Calculated properties

compound  space group  system  theory  remark  result
fluorinated α-Al2O3(0001), with 10.2 F per nm²  -  reaction Al(CH3)* + 2 F* → Al vacancy + AlF2(CH3)(g) at a top Al atom (originally bonded to 3 F and 3 O), in a rebuilt form of the surface, 1.37 nm² cell  RPBE//r²SCAN+rVV10  not checked against measurements; a state may be metastable; the surface has many rebuilt forms, and lower ones may exist  etch product desorption energy 2.70 eV
monoclinic Hf0.5Zr0.5O2 of space group P21/c doped with Al (6.25% of cation sites) and Ti (3.12% of cation sites), compensated by vacancies on 1.56% of O sites  -  σ = 0, single SQS configuration, Zr15Hf14Al2TiO63  PBEsol  not checked against measurements  energy relative to the polar o-phase (Pca2_1) -46.2 meV per formula unit
gaseous As(SMe)3  -  name: tris(methanethiolato)arsine  G0W0@ωB97X-D3(BJ)//ωB97X-D3(BJ)  not checked against measurements  ionisation energy of occupied level 13, counted from the highest, degenerate levels grouped 20.1 eV; ionisation energy of occupied level 14, counted from the highest, degenerate levels grouped 21.8 eV; ionisation energy of occupied level 15, counted from the highest, degenerate levels grouped 24.1 eV; ionisation energy of occupied level 16, counted from the highest, degenerate levels grouped 24.7 eV
c-Si  -  substitutional Ag atom (AgSi), charge +1, spin 1, about Cs symmetry, nucleus: Si with 4 Si at 2.35 to 2.38 Å, 6.75 Å from the atom with the most spin, mean of 2 alike  r²SCAN on HSE06 geometries  the ground state is unsure  Voronoi atomic spin population ρ 0.022 electrons
pristine (111) facet of Ni  -  ordered monolayer of the alkyne C20H38 (R-C≡CH → RCC* + ½ H2, R = octadecyl)  BEEF-vdW on rev-vdW-DF2 geometries  this kind of calculation missed its lab check  surface coverage that minimizes the energy per molecule (out of 3.85, 4.81 and 5.5) 3.85 molecules/nm²
Ta4N5  I4/m  interstitial F, most stable site, F next to 6 N and 3 Ta, F taken from HF with release of H2  PBEsol on rescaled r²SCAN geometries  not checked against measurements  solution energy E_sol excluding zero-point energy 3.38 eV; ZPE-corrected solution energy (ZPE from r2SCAN) 3.34 eV
layered hexagonal GaN alloyed with Mg and Ti (16.7% and 16.7% of the cation sublattice, respectively), flat layers imposed  -  epitaxially strained to the (0001) plane of the wurtzite phase at +2% biaxial strain, single Ga32Mg8Ti8N48 SQS  r²SCAN+rVV10  -  effective coordination number of nitrogen 3.6; d_mean(N), bond length 1.930 angstrom
clean Ge(100)-p(2×2) with buckled dimers  -  band of the skeletal bend at N bonded to two C, Ge and Hf (mixed with the skeletal bend at Ge bonded to three Ge and N; skeletal bend at CH2 bonded to C and N; the 3rd highest in wavenumber of 3 such; one mode per cell) at the reacting site after the step Hf(NEtMe)4 → Hf(NEtMe)3* + NEtMe*, supercell cross-section 1.3 nm²  rev-vdW-DF2  not checked against measurements; the product may have lower forms  infrared intensity per cell for polarization perpendicular to the surface 0.1 km/mol
uncoated wurtzite-phase ZnO (10-10)  -  ordered monolayer of the alcohol C12H26O (R-OH → RO* + H*, R = dodecyl, H* on a surface anion)  BEEF-vdW on rev-vdW-DF2 geometries  this kind of calculation missed its lab check; at one density or more, protons moved, so the layer isn't quite the equation's product  surface coverage that minimizes the energy per molecule (out of 2.98, 3.98 and 4.47) 3.98 molecules/nm²
free-standing (001) slab of antipolar orthorhombic (Pbca) ZrO2 with 6 cation layers  -  hkl with respect to a = 10.1 Å, b = 5.3 Å, c = 5.1 Å, bare surfaces, 1 La on Zr sites and 1 interstitial H per 53 Å² supercell, dopants in the first cation layer  PBEsol on r²SCAN+rVV10 geometries  not checked against measurements; includes a lasting rearrangement of the host  doping reaction energy (reactants: H2O and hexagonal La2O3, by-product: monoclinic ZrO2) -2.058 eV per La; doping-induced change in the vacuum level difference (dopant-side surface minus opposite surface) -0.34 eV
gas-phase silylation Pt(acac)2 + SiHCl3 → Pt(SiCl3)(acac) + Hacac  -  Hacac: acetylacetone (enol), acac: acetylacetonate  ωB97M-V//ωB97X-D3(BJ)  not checked against measurements  TS enthalpy at 298 K relative to separated reactants (singlet pathway, step 2 of 2) 41.4 kJ/mol
single Sn adatom on the Ru(0001) surface  -  -  r²SCAN+rVV10  the program warned about an electronic state  minimum adatom–Ru distance at the TS of the lowest-barrier hop 2.64 angstrom; z_TS − z_top(clean) for the lowest-barrier hop 2.23 angstrom; net atomic charge from Bader analysis at the saddle of the easiest hop 0.37 e; absolute value of the Hirshfeld-projected spin moment on the adatom, easiest-hop TS 0.00 μB
single Fe adatom at a close-packed step on the Pt(100) surface  -  -  transition-state theory on r²SCAN+rVV10  this method missed its lab check on barriers  terrace diffusion hop rate per path at 25 °C 1.3e-09 s⁻¹; terrace diffusion hop rate per path at 100 °C 2.8e-05 s⁻¹; terrace diffusion hop rate per path at 250 °C 2.5 s⁻¹; terrace diffusion hop rate per path at 400 °C 1400 s⁻¹
pristine AlN (10-10) facet  -  Cl atom (in Cl3Si; bonded to Si; Cl-Si 2.02 Å; one of 2 alike) of the adsorbed product of the step Si2Cl6 → SiCl3* + SiCl3* (SiCl3 = trichlorosilyl), surface concentration Γ = 1.08 nm⁻²  PBEsol ΔSCF on r²SCAN+rVV10 geometries  not checked against measurements; the product may have lower forms  ΔBE(Cl 2p3/2) vs. Cl bonded to Si in Si2Cl6(g) -1.32 eV
the reaction BH2OC(CH3)(CHC(CH3)(O))* → acac* + BH2* on Mo(111)  -  acac: acetylacetonate  harmonic transition-state theory on optB88-vdW//rev-vdW-DF2  the same calculation in rev-vdW-DF2 missed its lab check on barriers; a lower, chelated state may have been missed  base-10 logarithm of the forward reaction rate constant in s⁻¹ at 200 °C 9.9; base-10 logarithm of the forward reaction rate constant in s⁻¹ at 300 °C 10.4; base-10 logarithm of the forward reaction rate constant in s⁻¹ at 400 °C 10.7
transition state of the gas-phase ligand exchange Ir(cod)Cp + Al(CH3)3 → Ir(CH3)(cod) + Al(CH3)2Cp  -  singlet path; cod: 1,5-cyclooctadiene  ωB97X-D3(BJ)  -  breaking iridium–carbon bond distance 2.17 angstrom; order of the breaking iridium-carbon bond from Mayer analysis 1.06; breaking aluminum–carbon bond distance 2.56 angstrom; order of the breaking aluminum-carbon bond from Mayer analysis 0.24; forming Ir–C bond length 2.12 angstrom; Mayer bond order of the forming Ir-C bond 0.94
near-interface O vacancy in a-SiO2/β-Ga2O3(-201)  -  3.0 Å into the amorphous SiO2 from interface 1, at a site bonded to 2 Si, Fermi level at the VBM of β-Ga2O3, against O2 molecules  HISS  one site in one model; not converged with the cell's size; not checked against measurements  E_form(q = +2) -1.34 eV
ferroelectric Pca2_1 ZrO2(001) film sandwiched between W(110) electrodes under short-circuit conditions  -  8 cation planes thick, bcc W strained to fit the film, abrupt single-domain model, polarization counted from cubic fluorite, with 1/2 H added for each outermost cation at its top interface, polarized toward the top interface, planes counted from the interface that the polarization points away from  r²SCAN+rVV10  not checked against measurements  average cation charge from Bader analysis in cation layer 1 2.46 e; average cation charge from Bader analysis in cation layer 2 2.68 e; average cation charge from Bader analysis in cation layer 3 2.68 e; average cation charge from Bader analysis in cation layer 4 2.68 e; average cation charge from Bader analysis in cation layer 5 2.68 e; average cation charge from Bader analysis in cation layer 6 2.68 e
heavily doped InSb (F-43m) with 6.25% substitution of In by Cd ([Cd] = 9.0×10²⁰ cm⁻³)  -  neutral dopants in a periodic supercell, lattice constants fixed at the undoped r2SCAN+rVV10 values, without SOC  r2SCAN  the same calculation in HSE06 missed its lab check  calculated shift in bandgap energy from the undoped to the doped crystal (host-like band edges) 0.026 eV
oxidative attack of aqueous HO2⁻ on the Ga–As bond of the Ga(OH)2(H2O)–AsH2 cluster model of GaAs  -  alternative path (not the lowest found) via multi-step oxidation, 3 extra explicit waters, 1 M etchant  r²SCAN-D4/SMD//B3LYP-D4  this method missed its lab check; the metal has fewer neighbors than in many solids, so may react far more easily than its film; the metal may hold too few waters; ωB97M-V's barriers on metals are below measured ones  activation free energy at 25 °C (largest rise from the reactants or any earlier minimum) 55.9 kJ/mol
amorphous In-Ga oxide (In:Ga = 2:1)  -  In atom (neighbours O at 2.24, 2.24, 2.26, 2.28, 2.31 and 2.36 Å; H at 1.91 Å; nearest metal Ga at 3.33 Å; 1.91 Å from the defect) at an O vacancy holding one H (charge +1; as H on metal; the missing O was bonded to 4 In; nearest metals In at 2.0 Å, In at 2.3 Å, In at 2.4 Å, In at 2.5 Å and In at 3.3 Å)  LAK ΔSCF on r²SCAN geometries  not checked against measurements; a learned potential made the glass; includes a lasting rearrangement of the glass; without the cell's charged background, about 0.2 eV higher per unit of positive charge  indium 3d core-level binding energy minus its mean value in the film without defects 0.35 eV
reaction Ir(EtCp)(cod)* + O* → Ir(cyclo[C(CHCH3)CHCHCHCH])(cod)* + OH* on Ir(111)  -  cod: 1,5-cyclooctadiene  harmonic transition-state theory on optB88-vdW//rev-vdW-DF2  the same calculation in rev-vdW-DF2 missed its lab check on barriers; an adsorbate's ring lies on the surface, and has nearly left its metal  log₁₀(k_−1/s⁻¹), reverse step, per site with θ = 1 for each reacting adsorbate, T = 300 °C -16.7
gas-phase dissociation Y(iPr)Cl2 → Y(iPr)Cl + Cl  -  -  r²SCAN-D4//ωB97X-D3(BJ)  not checked against measurements  ΔE_diss(0 K) 5.37 eV
aqueous [VO(C2O4)(H2O)3] complex  -  distorted octahedral, doublet, ligand bound by 2 carboxyl O; ligand, in any protonation state: oxalate  B3LYP-D4/C-PCM with no outer waters  -  harmonic wavenumber of the highest-frequency mode 3833 cm⁻¹
Fe_n cluster (n = 3) on silylated α-cristobalite SiO2(101) (OSiMe3 coverage 2.4 nm⁻², OH coverage 2.4 nm⁻²)  -  most stable 3D or vertical isomer  r²SCAN+rVV10  may include a change of the surface itself; an atom lies within the surface  shortest Fe-Fe bond length in the cluster 2.22 angstrom; shortest bond length to surface H 2.12 angstrom; overall charge state of the cluster from Bader charge analysis 0.30 e; sum of the Hirshfeld spin moments of the cluster atoms 9.8 μB; adhesion energy of the cluster to the support, without cluster relaxation energy (positive = attractive) 1.37 eV
N on O's site with added H near the interface of amorphous Al2O3 on β-Ga2O3(-201)  -  3.3 Å inside β-phase Ga2O3 from interface #1  HSE06  one site in one model; the passivant doesn't stay bonded at the defect; includes a wider rearrangement of the stack; an unsure charge correction; this method missed its lab check  ε(+6/+5) − E_VBM(β-Ga2O3) 0.34 eV; ε(+5/+3) − E_VBM(β-Ga2O3) 1.13 eV
bare monoclinic ZrO2(-111)  -  F atom (bonded to C; F-C 1.31 Å; one of 2 alike) of intact adsorbed hexafluorobutadiene, coverage 0.75 per nm²  r²SCAN ΔSCF on r²SCAN+rVV10 geometries  its lab check passed, but had no case like this; at best metastable, as a reacted form is lower  BE(F 1s) relative to E_vac of the surface prior to adsorption (single-line experimental calibration) 693.33 eV
amorphous Al2O3 on amorphous InGa3Zn2O8  -  O atom (bonded to 3 Al at 1.83 to 2.06 Å and 1 Sn at 2.18 Å; bonded to the added Sn; 2.0 Å into the amorphous Al2O3 from the interface) at Sn on Ga's site with added H (charge +2; 0.6 Å into the amorphous InGa3Zn2O8 from the interface) in a stack  r²SCAN ΔSCF on HSE06 geometries  atoms' shifts narrowly missed their lab check; one small model of the interface; includes a wider rearrangement of the stack; an unsure alignment  O 1s binding energy shift with respect to the same atom without the defect 0.68 eV
amorphous GaZnO_x (Ga/Zn = 1/5)  -  Zn atom (bonded to 5 O; to 4 O without the defect; 3.57 Å from the defect) at interstitial H (charge -1; as a hydroxyl; nearest metals Zn at 2.4 Å, Zn at 2.6 Å, Zn at 2.7 Å, Zn at 2.7 Å and Zn at 2.7 Å)  r2SCAN  not checked against measurements; a learned potential made the glass; metals trap two of the electrons, and in HSE06 such forms are almost never as stable as charge +1; includes a lasting rearrangement of the glass; without the cell's charged background, about 0.2 eV higher per unit of positive charge; with the core hole its sign may differ  Zn 1s XPS binding energy shift (initial-state approximation) referenced to the mean of all Zn sites in the defect-free film 0.10 eV; initial-state Zn 1s core-level binding energy shift relative to the same atom in the defect-free structure -0.44 eV
rock-salt MgO  -  Hf-for-Mg substitution (HfMg), charge state +1, 1 unpaired electron, free-carrier scattering neglected, defect concentration 1 × 10²⁰ cm⁻³  HSE06 (partly with r²SCAN force constants) + T-matrix and Boltzmann transport  the same calculation in r2SCAN missed its lab check on dopants that give free carriers; the defect's scattering is probably a little low; leaves out scattering by the defect's spin or reorientation  average inverse phonon lifetime due to defects at 2 THz 6.2 ns⁻¹; average inverse phonon lifetime due to defects at 3 THz 75 ns⁻¹; average inverse phonon lifetime due to defects at 4 THz 420 ns⁻¹; average inverse phonon lifetime due to defects at 6 THz 140 ns⁻¹; average inverse phonon lifetime due to defects at 8 THz 89 ns⁻¹; average inverse phonon lifetime due to defects at 12 THz 160 ns⁻¹
an extra Rh atom in borosilicate glass with four B to 15 Si  -  mean over cells' lowest sites  r²SCAN+rVV10 on r²SCAN geometries  not checked against measurements; the glass is a bond-switching model; inside a band  E(2+/3+) - E_VBM -1.34 eV
gas-phase formation of WH4(O) and SiH3F from WH3(O)F and SiH4 via ligand exchange  -  -  PBE0-D3(BJ)//ωB97X-D3(BJ) (ωB97X-V for some structures)  not checked against measurements; the saddle lies below the separated products  ΔH‡(298 K) relative to separated reactants on the singlet surface 47.2 kJ/mol